{"compound": "quaternary Heusler MnCoNiSn", "space_group": "F-43m", "system": "+1% biaxial strain in the (001) plane", "method": "HISS", "density of states within about 0.2 eV of the Fermi level [states/eV per atom]": 0.174, "spin polarisation near the Fermi level [%]": 31.97, "largest spin moment on one atom [μB]": 4.272, "energy relative to the unstrained cell [meV/atom]": 1.467, "mean in-plane stress, positive in tension [GPa]": 1.651}
{"compound": "titanium chromium carbide (TiCrC₂)", "space_group": "R3m", "method": "vdW-DF3-opt2", "density of states within about 0.2 eV of the Fermi level [states/eV per atom]": 0.081}
{"compound": "1T-zirconium ditelluride", "space_group": "P3̄m1", "system": "+2% uniaxial strain along [11-20]", "method": "DFT-LDA", "density of states within about 0.2 eV of the Fermi level [states/eV per atom]": 0.310, "mean Fermi velocity [10⁵ m/s]": 4.210, "energy relative to the unstrained cell [meV/atom]": 2.535, "uniaxial stress, positive in tension [GPa]": 1.404}
{"compound": "CsAgAsCl₆", "space_group": "C2", "system": "-0.5% uniaxial strain along [001]", "method": "SCAN+rVV10", "remark": "doubtful: the average over energy may be far from the value at the Fermi level itself, and can even change the other way", "density of states within about 0.2 eV of the Fermi level [states/eV per atom]": 0.577}
{"compound": "Pd-Ga-Sn compound PdGaSn", "space_group": "F4̄3m", "system": "on the lattice of PdAlSn", "method": "GGA-PBEsol", "density of states within about 0.2 eV of the Fermi level [states/eV per atom]": 0.334, "mean Fermi velocity [10⁵ m/s]": 10.52}
{"compound": "titanium zirconium germanide (TiZrGe)", "space_group": "Ima2", "method": "rev-vdW-DF2", "density of states within about 0.2 eV of the Fermi level [states/eV per atom]": 0.551}
{"compound": "Hf-Co-Ga compound HfCoGa₅", "space_group": "P4/mmm", "method": "HSE", "remark": "doubtful: the k-mesh, or the interpolation on it, may be too coarse", "density of states within about 0.2 eV of the Fermi level [states/eV per atom]": 0.298}
{"compound": "zinc silicide (ZnSi)", "space_group": "R3̄m", "system": "on the lattice of ZnAl", "method": "r²SCAN", "density of states within about 0.2 eV of the Fermi level [states/eV per atom]": 0.371, "Drude plasma energy (mean over directions) [eV]": 11.54, "Drude plasma energy (in the basal plane) [eV]": 11.82, "Drude plasma energy (along c) [eV]": 10.94, "resistivity times mean free path, ρλ (mean over directions) [10⁻¹⁶ Ω m²]": 5.633, "resistivity times mean free path, ρλ (in the basal plane) [10⁻¹⁶ Ω m²]": 5.419}
{"compound": "In3AlN3As", "space_group": "P3m1", "method": "HSE", "density of states within about 0.2 eV of the Fermi level [states/eV per atom]": 0.054}
{"compound": "Eu-Ag-Sn compound EuAgSn₃", "space_group": "I4mm", "method": "WC", "density of states within about 0.2 eV of the Fermi level [states/eV per atom]": 0.422, "spin polarisation near the Fermi level [%]": 33.77, "largest spin moment on one atom [μB]": 6.819}
{"compound": "ordered Sn₀.₃₇₅Ge₀.₂₅Si₀.₃₇₅", "space_group": "P3m1", "system": "at 2 GPa", "method": "OFR2", "density of states within about 0.2 eV of the Fermi level [states/eV per atom]": 0.164}
{"compound": "1T-palladium diselenide", "system": "at 20 GPa", "method": "GGA-PBEsol", "density of states within about 0.2 eV of the Fermi level [states/eV per atom]": 0.390, "mean Fermi velocity [10⁵ m/s]": 6.658}
{"compound": "NiAs-type palladium monotelluride", "system": "+2.4% biaxial strain in the (10-10) plane, other dimensions held", "method": "DFT-LDA", "density of states within about 0.2 eV of the Fermi level [states/eV per atom]": 0.519, "mean Fermi velocity [10⁵ m/s]": 5.756, "energy relative to the unstrained cell [meV/atom]": 18.36, "mean in-plane stress, positive in tension [GPa]": 5.603}
{"compound": "Sr2IrRuFe2Si4", "space_group": "C222", "method": "DFT-LDA", "density of states within about 0.2 eV of the Fermi level [states/eV per atom]": 0.779, "spin polarisation near the Fermi level [%]": -26.86, "largest spin moment on one atom [μB]": 0.573}
{"compound": "titanium digermanide (TiGe₂)", "space_group": "P6₂22", "method": "r2SCAN+SOC", "density of states within about 0.2 eV of the Fermi level [states/eV per atom]": 0.432}
{"compound": "Mo-Ti-Mn compound Mo₂Ti₃Mn", "space_group": "R3̄m", "system": "on the lattice of Ta2Ti3Mn", "method": "r²SCAN", "density of states within about 0.2 eV of the Fermi level [states/eV per atom]": 0.960}
{"compound": "Sc-Mo compound ScMo₅", "space_group": "Cmmm", "method": "rSCAN", "density of states within about 0.2 eV of the Fermi level [states/eV per atom]": 0.558}
{"compound": "Pb₃GeO", "space_group": "Imma", "method": "GGA-PBEsol", "remark": "doubtful", "density of states within about 0.2 eV of the Fermi level [states/eV per atom]": 0.238}
{"compound": "Li-Rh-Mg compound LiRh₂Mg", "space_group": "Fm3̄m", "method": "r²SCAN", "density of states within about 0.2 eV of the Fermi level [states/eV per atom]": 0.981, "mean Fermi velocity [10⁵ m/s]": 4.031}
{"compound": "FeB-type TiSi", "space_group": "Pnma", "method": "GGA-PBEsol", "density of states within about 0.2 eV of the Fermi level [states/eV per atom]": 0.297, "shear modulus (Hill average) [GPa]": 105.2, "Young's modulus (Hill average) [GPa]": 257.6, "Poisson's ratio (Hill average)": 0.225, "longitudinal speed of sound in a polycrystal [km/s]": 8.253, "transverse speed of sound in a polycrystal [km/s]": 4.919, "experimental value": "Young's modulus = 214.84 GPa"}
{"compound": "Hf-Cd-Zn compound HfCdZn", "space_group": "P4/nmm", "method": "HSE", "density of states within about 0.2 eV of the Fermi level [states/eV per atom]": 0.399}
{"compound": "Ta₂TiGeSi₅", "space_group": "C2", "method": "DFT-LDA", "density of states within about 0.2 eV of the Fermi level [states/eV per atom]": 0.250}
{"compound": "Sc2Si", "space_group": "P-62m", "method": "HSE", "density of states within about 0.2 eV of the Fermi level [states/eV per atom]": 0.785}
{"compound": "MoP2", "space_group": "C2/m", "system": "+3% biaxial strain in the (001) plane, other dimensions held", "method": "GGA-PBEsol", "density of states within about 0.2 eV of the Fermi level [states/eV per atom]": 0.287, "energy relative to the unstrained cell [meV/atom]": 33.62, "mean in-plane stress, positive in tension [GPa]": 11.56}
{"compound": "zirconium tin selenide (ZrSnSe₄)", "space_group": "C2/m", "method": "optB86b-vdW", "density of states within about 0.2 eV of the Fermi level [states/eV per atom]": 0.264}
{"compound": "Au4CuSn", "space_group": "Cmmm", "method": "optB86b-vdW", "density of states within about 0.2 eV of the Fermi level [states/eV per atom]": 0.303}
{"compound": "yttrium platinum phosphide (Y₂PtP)", "space_group": "Amm2", "system": "on the lattice of Ca2PtP", "method": "GGA-PBEsol", "density of states within about 0.2 eV of the Fermi level [states/eV per atom]": 0.542, "mean Fermi velocity [10⁵ m/s]": 3.352, "Drude plasma energy (mean over directions) [eV]": 2.967, "resistivity times mean free path, ρλ (mean over directions) [10⁻¹⁶ Ω m²]": 21.80}
{"compound": "rhombohedral lanthanum ferrite", "space_group": "R3̄c", "system": "-3% uniaxial strain along [0001]", "method": "r2SCAN+rVV10", "remark": "doubtful: the average over energy may be far from the value at the Fermi level itself, and can even change the other way", "density of states within about 0.2 eV of the Fermi level [states/eV per atom]": 0.269}
{"compound": "La-Au-Sn compound LaAu₂Sn₂", "space_group": "I4/mmm", "system": "on the lattice of LaAu2Ge2", "method": "HSEsol", "density of states within about 0.2 eV of the Fermi level [states/eV per atom]": 0.203}
{"compound": "ruthenium palladium arsenide (RuPdAs)", "space_group": "F4̄3m", "method": "optB88-vdW", "density of states within about 0.2 eV of the Fermi level [states/eV per atom]": 0.516, "mean Fermi velocity [10⁵ m/s]": 5.692}
{"compound": "lead silicide (PbSi₃)", "space_group": "P3m1", "method": "GGA-PBEsol", "density of states within about 0.2 eV of the Fermi level [states/eV per atom]": 0.204, "mean Fermi velocity [10⁵ m/s]": 4.061}
{"compound": "WP2", "space_group": "C2/m", "system": "+3.6% shear strain between [100] and [010]", "method": "GGA-PBEsol", "density of states within about 0.2 eV of the Fermi level [states/eV per atom]": 0.273, "Drude plasma energy (mean over directions) [eV]": 2.786, "resistivity times mean free path, ρλ (mean over directions) [10⁻¹⁶ Ω m²]": 28.48, "energy relative to the unstrained cell [meV/atom]": 6.981, "shear stress [GPa]": 4.311}